interstitial H near the interfaces of Hf$_{0.5}$Zr$_{0.5}$O$_2$ over SiO$_2$ on Si(001) (0.6 Å on the SiO$_2$ side of interface 2, the first interface of SiO$_2$ with Hf$_{0.5}$Zr$_{0.5}$O$_2$, bonds to 1 O (q = +1), to 1 Hf (q = -1)) was studied in hybrid DFT (HSE06) (remark: one site in one model; one charge is only metastable; the H stays a proton, with its electrons on the stack's own atoms; this method missed its lab check), where its transition level above valence band of Si (+1/0) equals 1.32 eV, its transition level below conduction band of Si (+1/0) equals -0.20 eV, its transition level above valence band of amorphous SiO2 (+1/0) equals 4.85 eV, its transition level below conduction band of amorphous SiO2 (+1/0) equals 2.63 eV, its transition level above valence band of amorphous Hf0.5Zr0.5O2 (+1/0) equals 4.43 eV and its transition level below conduction band of amorphous Hf0.5Zr0.5O2 (+1/0) equals 0.88 eV.
Within DFT (r2SCAN), interstitial Cl in TiAlN2 in I41/amd (Cl takes a site of N and pushes that atom out, under 1 bar of Cl2, if no compound forms) (remark: not checked against measurements; the small cell strains the interstitial, raising its energy) is found to have a log10 of the solubility in Cl atoms per host atom (100 °C) of -106.9, a log10 of the solubility in Cl atoms per host atom (400 °C) of -61.3 and a log10 of the solubility in Cl atoms per host atom (800 °C) of -40.1.
An ordered monolayer of the alkyne C20H38 (R-C≡CH → RCC* + ½ H2, R = octadecyl) on clean silver (111) surface (molecular coverage 4.63 nm⁻², 1 per periodic cell) was studied in rev-vdW-DF2 (remark: this kind of calculation missed its lab check; such tilts were far too large), where its tilt of the tails from the surface normal equals 38 degrees.
A C atom (in C4H10AlO; bonded to 3 H and Al) of the adsorbed product of the step AlMe2(OiPr) → AlMe(OiPr)* + Me* on bare W(110) surface (adsorbed at an areal density of 0.88/nm²) was studied in PBEsol ΔSCF on r²SCAN+rVV10 geometries (remark: its lab check passed, but had no case like this; the product may have lower forms; a charge-transfer final state, so the main line may lie higher), where its core-level C 1s binding energy (from the Fermi level, calibrated to one measured line) equals 283.67 eV.
A Zr–Y defect pair ($\mathrm{Zr_{La}}$–$\mathrm{Y_{La}}$) in hexagonal La$_2$O$_3$ (charge 0, spin 1/2, about Cs symmetry, nucleus: Y with 6 O at 2.25 to 2.41 Å, part of the defect, 3.95 Å from the atom with the most spin) was studied in hybrid DFT (HSE06) (remark: this charge is never the stable one; the isotropic part lacks core polarization), where its isotropic ⁸⁹Y hyperfine coupling a equals -6.25 MHz and its axial ⁸⁹Y hyperfine coupling b (A∥ = a + 2b) equals -0.24 MHz.
A N–C defect pair ($\mathrm{N_{Si}}$–$\mathrm{C_{Si}}$) in diamond cubic Si (net spin moment: 1 μB for charge 0, 0 μB for charge -1) was studied in DFT (r2SCAN), where its mass-weighted displacement ΔQ between the charge states (0/-1) equals 0.76 amu^½ Å and its largest displacement of an atom between the charge states (0/-1) equals 0.07 Å.
A Zn atom (bonded to 4 O at 1.92 to 2.03 Å) in amorphous In-Zn-O with In:Zn = 1:3 (quenched structure 7, no defects) was studied in HSE06 on r²SCAN geometries (remark: such values missed their lab check; a learned potential made the glass), where its quadrupole coupling C_Q of ⁶⁷Zn equals 25.0 MHz.
Within B2GP-PLYP-D3(BJ)//ωB97X-D3(BJ), the gas-phase dissociative electron attachment e⁻ + GaMe2(iPr-amd) → GaMe2⁻ + iPr-amd (iPr-amd: N,N'-diisopropylacetamidinato) (remark: not checked against measurements) is found to have a thermochemical threshold energy at 0 K of 3.56 eV.
Within DFT (r2SCAN), an O–N defect pair ($\mathrm{O_{P}}$–$\mathrm{N_{P}}$) in zinc-blende GaP (charge -1, C1 symmetry, atom: the defect's O, with 3 Ga as neighbours) (remark: the cell may be too small) is found to have a single-atom (Einstein) wavenumber (stiffest axis, with all other atoms held) of 494 cm-1, a single-atom (Einstein) wavenumber (middle axis, with all other atoms held) of 397 cm-1 and a single-atom (Einstein) wavenumber (softest axis, with all other atoms held) of 214 cm-1.
An O atom (bonded to 2 Ga and 2 Zn; 3.05 Å from the defect) at an O vacancy holding one H (charge +1; as H on metal; the missing O was bonded to 1 In, 2 Ga and 1 Zn; nearest metals Ga at 1.8 Å, In at 2.3 Å, Ga at 2.8 Å, Zn at 2.9 Å and Zn at 3.2 Å) in amorphous In-Ga-Zn oxide (In:Ga:Zn = 1:4:1) was studied in HSE06 on r²SCAN geometries (remark: such values missed their lab check; a learned potential made the glass), where its quadrupole coupling C_Q of ¹⁷O equals 4.21 MHz.
YPt2Si2 in I4/mmm was studied in TASK (remark: not checked against measurements; the lattice has imaginary phonons at 295 K in one or more functionals), where its Fermi surface area summed over both spins equals 27.1 Å⁻², its mean Fermi velocity equals 6.77 ×10⁵ m/s and its density of states at the Fermi level equals 0.489 states/(eV atom).
an O vacancy capturing one H in amorphous Sn-Zn-O (Sn:Zn = 2:1) was studied in DFT (r2SCAN) (remark: a learned potential made the glass; not checked against measurements; leaves out levels buried in the valence band; some of its traps are shallow in r2SCAN, and may ionise in a larger cell), where its standard deviation over sites of the filled Kohn-Sham defect level (charge -1) equals 0.44 eV.
Within DFT (r2SCAN), a Ga atom (bonded to 5 O; to 4 O without the defect; 3.20 Å from the defect) at an O vacancy (charge +2; the missing O was bonded to 2 In, 1 Ga and 1 Zn; nearest metals In at 2.5 Å, Zn at 2.5 Å, In at 2.6 Å, Ga at 3.1 Å and Ga at 3.1 Å) in a-In–Ga–Zn–O with cation ratio In:Ga:Zn = 3:2:1 (remark: such values missed their lab check; a learned potential made the glass) is found to have a quadrupole coupling C_Q of ⁷¹Ga of -18.5 MHz and a field-gradient asymmetry η of 0.84.
Within HISS, Re substituting for Mg in Mg1 O1 in Fm$\bar{3}$m, #225 (net spin moment: 2 μB for charge +3, 3 μB for charge +2) (remark: such values missed their lab check) is found to have a relaxation energy (charge +3, from the geometry of charge +2) of 1.27 eV, a Huang Rhys factor (charge +3, from the geometry of charge +2) of 15, an effective phonon energy (charge +3, along the +3/+2 configuration coordinate) of 82 meV, a relaxation energy (charge +2, from the geometry of charge +3) of 1.30 eV, a Huang Rhys factor (charge +2, from the geometry of charge +3) of 16 and an effective phonon energy (charge +2, along the +3/+2 configuration coordinate) of 79 meV.
a 6-atom Sn cluster on β-Si3N4(10-10) with 4.5 NH2 and 4.5 NH per nm² (lowest form found, unreacted with the surface) was studied in r²SCAN+rVV10 (remark: this method missed its lab check; may include a change of the surface itself), where its binding energy per atom against isolated adatoms (positive if bound) equals 1.43 eV and its energy to detach one atom as an isolated adatom equals 1.81 eV.
A Si atom (bonded to O and 3 C) of intact adsorbed SiMe3(OH) on bare Cu(111) surface (adsorbed at an areal density of 1.14/nm²) was studied in RPBE ΔSCF on r²SCAN+rVV10 geometries (remark: not checked against measurements; the hole is probably overscreened in this small cell), where its core-level Si 2p3/2 binding-energy shift (relative to Si bonded to O and 3 C in gaseous SiMe3(OH), after adding the adsorbate-free surface's work function) equals -0.45 eV.
An O atom (bonded to 1 Ga and 3 Zn; 2.46 Å from the defect) at interstitial H (charge -1; as H on metal; nearest metals Zn at 1.6 Å, Ga at 1.7 Å, Ga at 3.1 Å, Zn at 3.2 Å and Zn at 3.4 Å) in amorphous Ga-Zn-O with Ga:Zn = 1:5 was studied in LAK on r²SCAN geometries (remark: such values missed their lab check; a learned potential made the glass; usually not the lowest form at this charge), where its quadrupole coupling C_Q of ¹⁷O equals -2.12 MHz.
Sb migration by the interstitial mechanism in TiC in Fm-3m was studied in PBEsol on r²SCAN geometries (remark: not checked against measurements), where its migration barrier (in all three dimensions) equals 5.23 eV, its solution energy at the highest saddle (against bulk Sb) equals 14.27 eV, its energy of the true interstitial above the lowest form, where it takes a host atom's site equals 4.22 eV and its migration barrier as a true interstitial, never resting on a host atom's site equals 1.01 eV.
A vacancy–Sn defect pair ($\mathrm{V_{Ga}}$–$\mathrm{Sn_{Ga}}$) in zinc-blende GaAs in F$\bar{4}$3m, #216 (charge 0, spin 1, about Cs symmetry, nucleus: Sn with 4 As at 2.58 to 2.61 Å, part of the defect, 5.93 Å from the atom with the most spin) was studied in hybrid DFT (HSE06) (remark: probably depends on the cell's size; the isotropic part lacks core polarization), where its isotropic ¹¹⁹Sn hyperfine coupling a equals -21.7 MHz and its axial ¹¹⁹Sn hyperfine coupling b (A∥ = a + 2b) equals -5.53 MHz.
Within r²SCAN+rVV10, the reaction P-O + HCl → P-Cl + H-O of one molecule with one P-O bond in borophosphosilicate glass (Si$_{28}$B$_6$P$_4$O$_{75}$, B:P:Si = 3:2:14) (attack on P in one PO4 unit, breaking a representative 1.56 Å bond to the O that bridges 1 P and 1 Si at 147°) (remark: not checked against measurements; the glass is a bond-switching model) is found to have an energy of the molecule beside the bond before it reacts (relative to the free gas and the empty glass) of -0.01 eV.
Within LAK on r²SCAN geometries, a Ga atom (bonded to 4 O; 2.85 Å from the defect) at an O vacancy with one H 3.7 Å away (charge -1; as H on metal; the missing O was bonded to 1 In and 2 Ga; the metals nearest to the vacant site are In at 1.5 Å, In at 2.0 Å, In at 2.4 Å, In at 3.3 Å and Ga at 3.3 Å) in amorphous In-Ga-O with In:Ga = 1:1 (remark: such values missed their lab check; a learned potential made the glass; it may ionize in a larger cell; metals trap two of the electrons, and in HSE06 such forms are almost never as stable as charge +1) is found to have a quadrupole coupling C_Q of ⁷¹Ga of -24.9 MHz.
Within hybrid DFT (HSE06), interstitial H near the interface of Al2O3 on In0.5Ga0.5As(110) (0.1 Å into the In0.5Ga0.5As from interface 2, the lower (110) face of In0.5Ga0.5As against Al2O3, bonded to 1 As at charge +1, bonded to 1 Ga at charge -1, Fermi level at the VBM of In0.5Ga0.5As, against H2 molecules) (remark: one site in one model; its depth differs with its charge; not checked against measurements) is found to have a formation energy (charge +1) of -0.03 eV.
Cr substituting for In in zinc-blende InP (net spin moment: 3 μB for charge 0, 4 μB for charge -1) was studied in DFT (r2SCAN) (remark: such energies were too low in their lab check), where its vertical photoionization energy (electron release from charge -1) equals 0.34 eV, its vertical emission energy if radiative (hole capture at charge -1) equals 0.69 eV and its vertical photoionization energy (hole release from charge 0) equals 1.01 eV.
Within r²SCAN molecular dynamics, one impact of a neutral 25 eV F atom on bare monoclinic HfO2(-111) (incident along the normal, aimed at a point 0.1 Å from the highest Hf atom, on a line that passes 1.69 Å from O at the top and 0.10 Å from Hf 0.9 Å below the top, slab at 0 K, depths below the host's highest atom, negative above it) (remark: the pseudopotentials make the closest collision's repulsion too high; the total energy wasn't well conserved; one trajectory, not a mean) is found to have a kinetic energy of the slab (at 23.9 fs) of 9.20 eV, a kinetic energy of the slab (at 28.7 fs) of 8.39 eV, a kinetic energy of the slab (at 33.6 fs) of 7.46 eV, a kinetic energy of the slab (at 38.7 fs) of 6.89 eV, a kinetic energy of the slab (at 80.8 fs) of 3.53 eV and a kinetic energy of the slab (at 499.6 fs) of 3.67 eV.